First-principles data

With DFT-HSE06, we obtain for the Sc_Y^{0} defect (site 2 of 2) in InSc3Y2N6 in Pmm2, No. 25 (24-atom cell, from the pure elements) (remark: doubtful: it includes the strain energy of another functional's geometry) an E_form of -0.4 eV.
Calculations on the V_S^{0} defect (site 1 of 3) in Pt4S3Te5 in P3m1, No. 156 (36-atom cell, from the pure elements) with rVV10 yield an E_form of 1.5 eV.
With DFT-r2SCAN, we obtain for a neutral Sb-on-Sn antisite in CaSn2Sb in P4/mmm (32-atom cell, from the pure elements) an E_form of -0.1 eV.
Calculations on the V_Mg^{0} defect (site 2 of 7) in SnNiMg14 in Amm2, No. 38 (32-atom cell, from the pure elements) with BLYP (remark: doubtful: it includes the strain energy of another functional's geometry) yield an E_form of 0.4 eV.
Calculations on the V_Ba^{0} defect (9-fold site) in Pt5Ba8 in Amm2, No. 38 (26-atom cell, Pt-rich) with rev-vdW-DF2 (remark: doubtful: it includes the strain energy of another functional's geometry) yield an E_form of 0.8 eV.
Calculations on a neutral S-on-Te antisite in Mo2SSe2Te in R3m (24-atom cell, from the pure elements) with DFT-HSE06 (remark: doubtful: it includes the strain energy of another functional's geometry) yield an E_form of -1.2 eV.
Calculations on a neutral Mg vacancy in MgInBr3 in Pnma (40-atom cell, from the pure elements) with DFT-r2SCAN yield an E_form of 3.6 eV.
With HSE06+D3(BJ), we obtain for the Pt_i^{0} defect in Pt5Se8Te2 in P-3m1, No. 164 (45-atom cell, from the pure elements) (remark: doubtful: it includes the strain energy of another functional's geometry) an E_form of 1.0 eV.
Calculations on a neutral Zn vacancy (site 2 of 4) in Mg3IrZn8 in Cm (36-atom cell, from the pure elements) with PET-OMat-S (machine-learned potential) yield an E_form of 0.7 eV.
Calculations on the V_Hf^{0} defect in Ni4HfMg in F-43m, No. 216 (24-atom cell, from the pure elements) with PET-OMat-S (machine-learned potential) yield an E_form of 3.0 eV.
Calculations on the V_Ru^{0} defect in NiRuMo2Si2 in R3m, No. 160 (24-atom cell, from the pure elements) with DFT-r2SCAN yield an E_form of 1.4 eV.
Calculations on the V_Zn^{0} defect in RhZnYGe2 in I-4m2, No. 119 (25-atom cell, from the pure elements) with DFT-r2SCAN yield an E_form of 0.5 eV.